Simulation summary

FeIr2(001) slab (C2/m, monoclinic), 12.1 Å film
functional: hybrid DFT (HSE06)
remark: not the ground state; doubtful: it includes the strain energy of another functional's geometry
surface formation energy: 2.86 J m-2